HSE run on monoclinic ordered PtSe1.5Te0.5 [C2/m, #12] finished: computed band gap E_g = 0.0 eV
r2SCAN+SOC run on hexagonal ZrPd2Sb [P6_3/mmc, #194], neutral missing zirconium atom, 32-atom cell finished: average DOS within approximately ±0.4 eV of the Fermi level = 0.553 states/eV per atom
HSE06+D3(BJ) run on monoclinic ordered Zr0.5Ti0.5Se2 [P2/m, #10], tantalum replacing zirconium, 1 in 4 finished: substitution energy = 2.0 eV
r2SCAN+SOC run on orthorhombic Nb3MoRu [Cmcm, #63], (110)-oriented surface, 8.7 Å film finished: average DOS within approximately ±0.2 eV of the Fermi level = 0.734 states/eV per atom
OFR2 run on rhombohedral Ti4MoC4N [R-3m, #166], neutral interstitial hydrogen, 40-atom cell, from the pure elements (remark: doubtful: it includes the strain energy of another functional's geometry) finished: E_f = 1.3 eV
GGA-PBEsol run on rhombohedral CaPd4In2Sn [R-3m, #166], neutral calcium-on-indium antisite defect, 32-atom cell finished: average DOS within approximately ±0.4 eV of the Fermi level = 0.343 states/eV per atom
HSE06+D3 run on H3OBr [R3m], sheet, 1 layer (remark: doubtful) finished: valence band maximum below the vacuum level = 8.6 eV
GGA-PBEsol run on Si2GeO6 [Cm] finished: atomic volume = 9 Å³/atom
PBEsol+DMFT run on tetragonal MoGeO4 [I4_1md, #109], (110)-oriented surface, 6.8 Å film finished: maximum long-time d-shell magnetic moment in the paramagnetic phase = 0.209 μB, largest unscreened (instantaneous) d-shell local moment = 1.582 μB
GGA-PBEsol run on hexagonal Hf2Mn3Fe [P6_3/mmc, #194] (remark: without LO-TO splitting) finished: top zone-centre optical mode = 320 cm⁻¹
r²SCAN run on Ca3Cu2Zn2Sb4 [P-3m1], neutral Cu vacancy, 44-atom cell finished: average DOS within approximately ±0.4 eV of the Fermi level = 0.103 states/eV per atom
r2SCAN-L run on monoclinic Ti2RhS4 [C2/m, #12], (110)-oriented surface, 9.7 Å film finished: average DOS within approximately ±0.2 eV of the Fermi level = 0.486 states/eV per atom
PET-OMAD-S (machine-learned potential) run on hexagonal ScPt2Zn [P6_3/mmc, #194], (10-10)-oriented surface, 11.1 Å film finished: surface formation energy = 2.0 J m⁻²
r²SCAN run on Mg5Zn4Al4 [I4/m] finished: formation energy = 0.0 eV/atom
HSE run on rhombohedral Mg2Pd3Sn2 [R3m, #160], neutral missing tin atom (11-fold site), 28-atom cell finished: average DOS within approximately ±0.4 eV of the Fermi level = 0.268 states/eV per atom
GGA-PBEsol run on orthorhombic tellurium [P2_12_12_1, #19], (010)-oriented surface, 17.0 Å film finished: valence band maximum below the vacuum level = 4.6 eV [observed: Te (P3121): ionisation energy = 4.9 eV (photoemission threshold)]
BLYP run on V6CoPd [Pm-3], neutral Pd vacancy, 32-atom cell, from the pure elements (remark: doubtful: it includes the strain energy of another functional's geometry) finished: E_f = 2.4 eV
PET-OMat-S (machine-learned potential) run on Sr2VInAl2S8 [P-42m] finished: bulk modulus K = 31 GPa
vdW-DF-cx run on PdMoP2 [P63/mmc], neutral P interstitial, 32-atom cell, from the pure elements (remark: doubtful: it includes the strain energy of another functional's geometry) finished: E_f = 2.4 eV
GGA-PBEsol run on rock-salt GaN [Fm-3m], (110) surface, 10.5 Å film finished: work function Φ = 4.7 eV [observed: GaN (P63mc): work function = 4.1 eV]
HSE run on hexagonal Sc3Ru3BP2 [P-62m, #189] (remark: doubtful: it includes the strain energy of another functional's geometry) finished: formation energy = -1.3 eV/atom
DD-RSH-CAM run on Li4CaBi2 [C2/m] finished: median ħω of optical transitions = 3.365 eV
r²SCAN run on Rb4SSe [R-3m], neutral Se-on-S antisite, 24-atom cell finished: computed maximum bandgap in the neighbourhood of the Fermi energy = 2.258 eV, computed E_gap (HOMO-LUMO) = 2.258 eV
HSE run on LaAuO3 [P21/m] finished: computed band gap E_g = 3.4 eV
r²SCAN run on monoclinic Pb2Ti4O9F2 [C2/m, #12], neutral missing oxygen atom (site 4 of 5), 34-atom cell, from the pure elements finished: E_f = 5.7 eV
LDA run on cubic palladium [Fm-3m, #225], rhenium substitutional, 1 in 27 finished: average DOS within approximately ±0.4 eV of the Fermi level = 1.543 states/eV per atom
TASK run on tetragonal Pt8Au [I4/mmm, #139] finished: average DOS within approximately ±0.4 eV of the Fermi level = 1.374 states/eV per atom
r²SCAN run on monoclinic Mg4Pd3Cu [C2/m, #12] finished: a = 7.696 Å, unit-cell parameter b = 4.462 Å, lattice constant c = 7.707 Å, ρ_calc = 6.375 g/cm3, nearest-neighbor distance averaged over all atoms = 2.718 Å, mean separation ⟨d⟩ between palladium and its 8 closest neighbors = 2.728 Å
TM run on tetragonal Cd3Se2Te [I-4m2, #119] finished: computed maximum bandgap in the neighbourhood of the Fermi energy = 0.660 eV, computed E_gap (HOMO-LUMO) = 0.660 eV
LDA run on monoclinic RuAsTe [P2_1/c, #14], (001)-oriented surface, 14.7 Å film finished: work function Φ = 4.8 eV
PBEsol+D3(BJ) run on triclinic CuAsO2 [P-1, #2], two-dimensional crystal, 2 layers finished: EA = 3.1 eV
N12 run on orthorhombic PdAu4Al [Amm2, #38], (010)-oriented surface, 6.0 Å film (remark: doubtful: it includes the strain energy of another functional's geometry) finished: surface formation energy = 1.2 J m⁻²